Simulation summary

formula  system  theory  remark  impurity segregation energy at its preferred segregation site, relative to its preferred site in bulk copper (negative if bound) [eV]
P at the Σ9 (114)[1-10] symmetric tilt grain boundary in fcc Cu  0.92 solute atoms per nm²  RPBE  the same calculation in r2SCAN missed its lab check; a lower structure may exist  -0.32